Simulation summary

C20H18Br4Cl2I2N2O2 (P-1, #2) by HSE → theoretical Eg 1.73 eV